DFT results

crystal, space group, experiment, method, remark, result
C13H13Cl2CuN3OS, P-1, -, HSE06, -, computed least direct gap 2.29 eV
Rh4Ni2La3, P-1, -, r2SCAN, -, volume 17.8 Å³/atom
pyrite-type magnesium peroxide, -, -, r2SCAN, -, mean Bader basin volume (Mg) 4.6 Å³; mean Bader basin volume (O) 11.8 Å³
Co8NbHf3, R3m, -, r2SCAN, "metallic, and in good metals electrons carry most of the heat", bulk over shear modulus 2.18; longitudinal sound speed 5.21 km/s; transverse sound speed 2.78 km/s; mean sound speed 3.10 km/s; Debye temperature 388 K; minimum lattice thermal conductivity 1.1 W/(m K)
GaNi3Y2, P6_3/mmc, -, r2SCAN, -, mean Bader charge (Y) 1.49 e; mean Bader charge (Ni) -0.82 e; mean Bader charge (Ga) -0.52 e
K2P2S6, Immm, -, r2SCAN+rVV10, -, field gradient Vzz (K) 0.95 ×10²¹ V/m²; field gradient's asymmetry (K) 0.46; quadrupole coupling size (K) 1.38 MHz; highest NQR line (K) 0.716 MHz; field gradient Vzz (P) -4.94 ×10²¹ V/m²; field gradient's asymmetry (P) 0.50
Ga2Ir2Co2MnHf, P-4m2, -, r2SCAN, -, log moment slope with log volume 0.93; hydrostatic bulk modulus 198 GPa
BBO (BaB2O4), R-3c, "BaB2O4 (β, R3): Poisson's ratio = 0.41; BaB2O4 (β, R3c): density = 3.85 g/cm³ (calculated from X-ray cell, X-ray diffraction); BaB2O4 (phase not stated): shear modulus = 11 GPa, Young's modulus = 30 GPa, bulk modulus = 60.6 GPa", r2SCAN, -, shear modulus 15.9 GPa; Young's modulus 42.9 GPa; Poisson ratio 0.35; density 3.72 g/cm³; hydrostatic bulk modulus 37.6 GPa; universal anisotropy index 5.3
CaTeF6, C2/m, -, r2SCAN, -, formation energy -2.88 eV/atom
Y3PtCu3, Imm2, -, r2SCAN, -, "electrons per atom (filled shells, Y 4d) 2.1; band centre from the Fermi level (filled shells, Y 4d) -2.22 eV; electrons per atom (filled shells, Pt 5d) 9.1; band centre from the Fermi level (filled shells, Pt 5d) -3.68 eV; electrons per atom (filled shells, Cu 3d) 9.7; band centre from the Fermi level (filled shells, Cu 3d) -3.21 eV"
K3SnAs3, Cm, -, r2SCAN+rVV10, -, interband ε2 (3 eV) 9.1; interband ε2 (5 eV) 7.9
Al2Au3Mg, P4/mmm, -, r2SCAN, -, formation energy -0.40 eV/atom